Calculated properties

1. rhombohedral BaCuF<sub>4</sub> (space group R-3, No. 148): r²SCAN formation energy from the elements -3.00 eV/atom
2. tetragonal MgSi<sub>2</sub>Y<sub>2</sub> (space group P4/mbm, No. 127): r²SCAN B<sub>0</sub> 81 GPa
3. orthorhombic AlGdPd<sub>2</sub> (space group Pnma, No. 62): r²SCAN calculated energy band gap 0.00 eV
4. orthorhombic CdNa<sub>2</sub>O<sub>2</sub> (space group Iba2, No. 45): r²SCAN crystal density 4.23 g/cm³, E<sub>compound</sub> − E<sub>competing</sub> phases 48 meV/atom, cohesive energy per atom 3.08 eV/atom
5. orthorhombic BaLaNaTe<sub>3</sub> (space group Cmcm, No. 63): GGA-PBE average volume per atom 36.9 A^3/atom
6. orthorhombic CsMgNpS<sub>3</sub> (space group Cmcm, No. 63): r²SCAN calculated energy band gap 1.10 eV
7. tetragonal CdLa<sub>2</sub>Pd<sub>2</sub> (space group P4/mbm, No. 127): GGA-PBE crystal density 7.97 g/cm³, E<sub>compound</sub> − E<sub>competing</sub> phases -23 meV/atom, cohesive energy per atom 4.09 eV/atom, DOS at E<sub>F</sub> 0.68 per eV per atom
8. GdFeO3-type bismuth manganese trioxide, transition: Curie: r2SCAN+U fit to orders Curie temperature T<sub>C</sub> in the mean-field approximation (energy-mapping method) 270 K, Curie–Weiss temperature Θ<sub>CW</sub> from exchange parameters fitted to magnetic orderings 270 K, magnon band width W<sub>mag</sub> (fit to spin configurations) 72 meV, spin wave stiffness coefficient from exchange constants fitted to spin configurations 79 meV Å² [measured: BiMnO3 (monoclinic distorted perovskite): Curie-Weiss temperature = 130 K (magnetic susceptibility)]
9. rhombohedral As<sub>2</sub>Hf<sub>3</sub>TaTe<sub>3</sub> (space group R3m, No. 160): r2SCAN+rVV10 formation energy from the elements -0.81 eV/atom
10. hexagonal AlBO<sub>4</sub>Sr (space group P6<sub>3</sub>, No. 173): HSE calculated E<sub>g</sub>^dir 6.17 eV, crystal density 3.81 g/cm³, E<sub>compound</sub> − E<sub>competing</sub> phases 57 meV/atom
11. monoclinic CrSO<sub>4</sub>·H<sub>2</sub>O (space group C2/c, No. 15): GGA-PBE maximum on-site magnetic moment 3.11 μ_B, saturation magnetic polarisation J<sub>s</sub> 0.00 T, energy by which FM order is favored over the best competing order -8.9 meV per magnetic atom
12. RbLiHg₂Br₆ (space group P1): r2SCAN+rVV10 crystal density 5.22 g/cm³, cohesive energy per atom 2.34 eV/atom
13. D023 zirconium trialuminide: r²SCAN B<sub>0</sub> 110 GPa
14. rhombohedral CaNa<sub>4</sub>P<sub>2</sub> (space group R-3m, No. 166): r²SCAN total magnetic moment per atom 0.00 μB/atom
15. WMoOBr3Cl4 (space group P1): r2SCAN+rVV10 average volume per atom 28.2 A^3/atom
16. orthorhombic B<sub>2</sub>CoCr (space group Pmc2<sub>1</sub>, No. 26): GGA-PBE crystal density 6.75 g/cm³, cohesive energy per atom 5.79 eV/atom, DOS at E<sub>F</sub> 0.58 per eV per atom